| Crystal | System | Method | Remark | Result |
|---|---|---|---|---|
| (010) surface of α-MoO3 with 5.4 HBr per nm² adsorbed on the clean surface | periodic surface cell, 1.29 nm² in area | r2SCAN+rVV10 | a rebuilt layer, which a real surface needn't reach; from a provisional projection; the slab may be too thin | mean ICOHP of the intact back bonds to O before the modification (surface Mo bonded to 1 Br of the added atoms) -5.62 eV; mean ICOHP of the intact back bonds to O after the modification (surface Mo bonded to 1 Br of the added atoms) -6.42 eV |
| a rearranged form of α-cristobalite SiO2(101) with NH2, after adsorbing 4.9 HCl per nm² | 1.63 nm² cell | r2SCAN+rVV10 | from a provisional projection; the surface is metastable, as it has a lower form | mean ICOHP of the intact back bonds to O before the modification (surface Si bonded to 1 Cl of the added atoms) -8.87 eV; mean ICOHP of the intact back bonds to O after the modification (surface Si bonded to 1 Cl of the added atoms) -8.96 eV |